PET-OMAD-S (machine-learned potential) predicts that Sc2CdSi2 [P4/mbm] has a C44 of 80.40 GPa, a Voigt-Reuss-Hill Poisson ratio ν_VRH of 0.256, a longitudinal sound speed in the polycrystalline material of 5.866 km s⁻¹, a polycrystalline transverse sound velocity of 3.361 km s⁻¹ and a Debye temperature ΘD from the average sound velocity of 424.4 K.
PET-MAD-S 1.6 (machine-learned potential) predicts that YSc2InN4 [I4/mmm, no. 139] has a C44 of 127.5 GPa, a Voigt-Reuss-Hill Poisson ratio ν_VRH of 0.225, a longitudinal sound speed in the polycrystalline material of 7.738 km s⁻¹, a polycrystalline transverse sound velocity of 4.608 km s⁻¹ and a Debye temperature ΘD from the average sound velocity of 653.0 K.
SevenNet-0 (machine-learned potential) predicts that CaScPt2Zn [I-4m2, no. 119] has a C44 of 22.60 GPa and a Voigt-Reuss-Hill Poisson ratio ν_VRH of 0.410.
DFT (PBEsol) gives Li2BaAsP [I4mm, no. 107] a C44 of 45.10 GPa, a Voigt-Reuss-Hill Poisson ratio ν_VRH of 0.160, a longitudinal sound speed in the polycrystalline material of 4.816 km s⁻¹, a polycrystalline transverse sound velocity of 3.065 km s⁻¹ and a Debye temperature ΘD from the average sound velocity of 367.9 K.
BEEF-vdW gives titanium(IV) nitride [R-3m, no. 166] a C44 of 83.30 GPa, a Voigt-Reuss-Hill Poisson ratio ν_VRH of 0.400, a longitudinal sound speed in the polycrystalline material of 7.537 km s⁻¹, a polycrystalline transverse sound velocity of 3.078 km s⁻¹ and a Debye temperature ΘD from the average sound velocity of 479.4 K.
MACE-MPA-0 (machine-learned potential) gives Cs2CdGeS4 [I-4, no. 82] a C44 of 9.57 GPa, a Voigt-Reuss-Hill Poisson ratio ν_VRH of 0.331, a longitudinal sound speed in the polycrystalline material of 3.003 km s⁻¹, a polycrystalline transverse sound velocity of 1.510 km s⁻¹ and a Debye temperature ΘD from the average sound velocity of 159.2 K.
HISS gives NiAlSb [F-43m, no. 216] a C44 of 59.33 GPa, a Voigt-Reuss-Hill Poisson ratio ν_VRH of 0.317, a longitudinal sound speed in the polycrystalline material of 5.317 km s⁻¹, a polycrystalline transverse sound velocity of 2.755 km s⁻¹ and a Debye temperature ΘD from the average sound velocity of 358.5 K.
MACE-MPA-0 (machine-learned potential) predicts that Co2AgSi2 [P4/mbm] has a C44 of 44.00 GPa, a Voigt-Reuss-Hill Poisson ratio ν_VRH of 0.360, a longitudinal sound speed in the polycrystalline material of 5.981 km s⁻¹, a polycrystalline transverse sound velocity of 2.793 km s⁻¹ and a Debye temperature ΘD from the average sound velocity of 405.7 K.
MACE-MPA-0+D3(BJ) (machine-learned potential) gives HfZrTi2S8 [P3m1, no. 156] a C44 of 9.10 GPa and a Voigt-Reuss-Hill Poisson ratio ν_VRH of 0.246.
MACE-MPA-0 (machine-learned potential) predicts that Ti2In2N [R-3m, no. 166] has a C44 of 38.59 GPa, a Voigt-Reuss-Hill Poisson ratio ν_VRH of 0.298, a longitudinal sound speed in the polycrystalline material of 5.370 km s⁻¹, a polycrystalline transverse sound velocity of 2.880 km s⁻¹ and a Debye temperature ΘD from the average sound velocity of 375.4 K.
DFT (PBEsol) predicts that BaSrRhNiO6 [F-43m, no. 216] has a C44 of 85.58 GPa, a largest single-site spin moment (m_max) of 1.303 Bohr magnetons, a Voigt-Reuss-Hill Poisson ratio ν_VRH of 0.303, a longitudinal sound speed in the polycrystalline material of 5.822 km s⁻¹, a polycrystalline transverse sound velocity of 3.093 km s⁻¹ and a Debye temperature ΘD from the average sound velocity of 449.9 K.
PET-MAD-S 1.6+D3(BJ) (machine-learned potential) predicts that FrBe2BO3F2 [R32, no. 155] has a C44 of 20.76 GPa, a Voigt-Reuss-Hill Poisson ratio ν_VRH of 0.273, a longitudinal sound speed in the polycrystalline material of 5.060 km s⁻¹, a polycrystalline transverse sound velocity of 2.829 km s⁻¹ and a Debye temperature ΘD from the average sound velocity of 388.5 K.
PET-MAD-S 1.6 (machine-learned potential) predicts that Lu3C2 [P-3m1, no. 164] has a C44 of 42.67 GPa, a Voigt-Reuss-Hill Poisson ratio ν_VRH of 0.238, a longitudinal sound speed in the polycrystalline material of 3.630 km s⁻¹, a polycrystalline transverse sound velocity of 2.129 km s⁻¹ and a Debye temperature ΘD from the average sound velocity of 266.2 K.
PET-OMAD-S (machine-learned potential) gives TiTaNb2C2 [P3m1, no. 156] a C44 of 46.18 GPa, a Voigt-Reuss-Hill Poisson ratio ν_VRH of 0.326, a longitudinal sound speed in the polycrystalline material of 5.590 km s⁻¹, a polycrystalline transverse sound velocity of 2.839 km s⁻¹ and a Debye temperature ΘD from the average sound velocity of 397.8 K.
PET-OMat-S (machine-learned potential) predicts that TaVN2 [P-6, no. 174] has a C44 of 175.4 GPa, a Voigt-Reuss-Hill Poisson ratio ν_VRH of 0.273, a longitudinal sound speed in the polycrystalline material of 7.127 km s⁻¹, a polycrystalline transverse sound velocity of 3.983 km s⁻¹ and a Debye temperature ΘD from the average sound velocity of 601.1 K.
PET-OMAD-S (machine-learned potential) gives CuSiSbS [R3m] a C44 of 20.50 GPa, a Voigt-Reuss-Hill Poisson ratio ν_VRH of 0.303, a longitudinal sound speed in the polycrystalline material of 4.707 km s⁻¹, a polycrystalline transverse sound velocity of 2.503 km s⁻¹ and a Debye temperature ΘD from the average sound velocity of 300.6 K.
PET-OMAD-S (machine-learned potential) predicts that WTa2Al [P42/mmc] (remark: doubtful: the cell is unstable against strain in DFT) has a C44 of 68.57 GPa, a Voigt-Reuss-Hill Poisson ratio ν_VRH of 0.306, a longitudinal sound speed in the polycrystalline material of 4.607 km s⁻¹, a polycrystalline transverse sound velocity of 2.437 km s⁻¹ and a Debye temperature ΘD from the average sound velocity of 319.4 K.
PET-OMat-S (machine-learned potential) gives Al5N2P2Sb [R3m] a C44 of 34.57 GPa, a Voigt-Reuss-Hill Poisson ratio ν_VRH of 0.318, a longitudinal sound speed in the polycrystalline material of 6.276 km s⁻¹, a polycrystalline transverse sound velocity of 3.245 km s⁻¹ and a Debye temperature ΘD from the average sound velocity of 416.4 K.
MACE-MPA-0 (machine-learned potential) predicts that GaAlB2N4 [R3m, no. 160] has a C44 of 100.4 GPa, a Voigt-Reuss-Hill Poisson ratio ν_VRH of 0.290, a Vickers hardness HV from an empirical formula of 18.68 GPa, a longitudinal sound speed in the polycrystalline material of 9.856 km s⁻¹, a polycrystalline transverse sound velocity of 5.361 km s⁻¹ and a Debye temperature ΘD from the average sound velocity of 875.7 K.
MACE-MPA-0 (machine-learned potential) predicts that InAg6Al [P-6m2, no. 187] has a C44 of 23.76 GPa, a Voigt-Reuss-Hill Poisson ratio ν_VRH of 0.362, a longitudinal sound speed in the polycrystalline material of 3.509 km s⁻¹, a polycrystalline transverse sound velocity of 1.632 km s⁻¹ and a Debye temperature ΘD from the average sound velocity of 208.5 K.
PET-OMat-S (machine-learned potential) gives LaTi2GaC [P4/mmm, no. 123] a C44 of 25.45 GPa, a Voigt-Reuss-Hill Poisson ratio ν_VRH of 0.289, a longitudinal sound speed in the polycrystalline material of 5.380 km s⁻¹, a polycrystalline transverse sound velocity of 2.931 km s⁻¹ and a Debye temperature ΘD from the average sound velocity of 364.8 K.
MACE-MPA-0 (machine-learned potential) gives Nb2CoAl8 [P4/mmm, no. 123] a C44 of 84.60 GPa, a Voigt-Reuss-Hill Poisson ratio ν_VRH of 0.289, a longitudinal sound speed in the polycrystalline material of 7.076 km s⁻¹, a polycrystalline transverse sound velocity of 3.856 km s⁻¹ and a Debye temperature ΘD from the average sound velocity of 515.0 K.
MACE-MPA-0 (machine-learned potential) gives Fe7Ga [I4/mmm, no. 139] a C44 of 121.0 GPa, a Voigt-Reuss-Hill Poisson ratio ν_VRH of 0.305, a longitudinal sound speed in the polycrystalline material of 6.069 km s⁻¹, a polycrystalline transverse sound velocity of 3.212 km s⁻¹ and a Debye temperature ΘD from the average sound velocity of 465.7 K.
PET-OMAD-S (machine-learned potential) gives LiRhSe2 [R-3m, no. 166] a C44 of 17.69 GPa, a Voigt-Reuss-Hill Poisson ratio ν_VRH of 0.324, a longitudinal sound speed in the polycrystalline material of 3.894 km s⁻¹, a polycrystalline transverse sound velocity of 1.988 km s⁻¹ and a Debye temperature ΘD from the average sound velocity of 254.5 K.